DFT results

1. a-HfO2 with an OH site density of 6.7 sites/nm², reaction O-H* + HfCpCl3 → O-Hf(C5H5)Cl2* + HCl (HfCpCl3 = trichloro(cyclopentadienyl)hafnium) at a full inhibitor layer of acetylacetone (enol) (bound by Hacac + OH* → C5H7O2* + H2O; 3.3 per nm²), less one molecule per cell,, in-plane cell area 1.19 nm²: optB88-vdW//r2SCAN+rVV10 (remark: not checked against measurements; from a constrained structure, not a true saddle; one patch of a glass that a learned potential made; the inhibitors move aside, over an unknown barrier; the true top may be higher) saddle-point energy relative to the isolated reactants 0.27 eV, activation energy from the adsorbed state 0.95 eV, change in transition-state energy due to the inhibitor (inhibited − uninhibited, most favorable site on each) 1.46 eV
2. bare W(110), reaction Mo(cht)(CO)3 → Mo(cht)(CO)2* + CO* (Mo(cht)(CO)3 = tricarbonyl(cycloheptatriene)molybdenum) at a full inhibitor layer of aniline (bound by aniline → C6H6N* + ½ H2; 2.7 per nm²), 1.48 nm² cell: rev-vdW-DF2//r2SCAN+rVV10 (remark: not checked against measurements; from a constrained structure, not a true saddle) saddle-point energy relative to the isolated reactants -0.41 eV, change in transition-state energy due to the inhibitor (inhibited − uninhibited, most favorable site on each) 4.81 eV
3. clean copper (111) surface, reaction Ru(EtCp)2 → C14H17Ru* + H* (by C-H scission; Ru(EtCp)2 = bis(ethylcyclopentadienyl)ruthenium) at a full inhibitor layer of p-toluidine (bound by toluidine → C7H8N* + ½ H2; 4.0 per nm²), in-plane cell area 1.48 nm²: rev-vdW-DF2//r2SCAN+rVV10 (remark: not checked against measurements) saddle-point energy relative to the isolated reactants 2.16 eV, activation energy from the adsorbed state 2.72 eV, change in transition-state energy due to the inhibitor (inhibited − uninhibited, most favorable site on each) 1.82 eV, reaction energy from the separated reactants to the adsorbed products 1.56 eV
4. clean ruthenium (0001) surface, reaction [C9H21NO3Si]H* + Ru(EtCp)2 → [C9H21NO3Si]Ru(EtCp)* + EtCpH (Ru(EtCp)2 = bis(ethylcyclopentadienyl)ruthenium) at a full inhibitor layer of (3-aminopropyl)triethoxysilane (bound by APTES → SiC9H22NO3* + ½ H2; 1.3 per nm²), in-plane cell area 1.57 nm²: rev-vdW-DF2//r2SCAN+rVV10 (remark: not checked against measurements; from a constrained structure, not a true saddle) saddle-point energy relative to the isolated reactants 1.97 eV, activation energy from the adsorbed state 2.80 eV
5. clean (100)-oriented TiN surface, reaction Ru(EtCp)(NC4H4) → Ru(EtCp)* + NC4H4* (Ru(EtCp)(NC4H4) = (ethylcyclopentadienyl)(pyrrolyl)ruthenium) at a full inhibitor layer of butanethiol (bound by BuSH → C4H9S* + ½ H2; 5.6 per nm²), in-plane cell area 1.78 nm²: r2SCAN+rVV10 (remark: not checked against measurements; from a constrained structure, not a true saddle; the inhibitors move aside, over an unknown barrier; the reference layer relaxed to a lower form) saddle-point energy relative to the isolated reactants 6.56 eV, change in transition-state energy due to the inhibitor (inhibited − uninhibited, most favorable site on each) 7.10 eV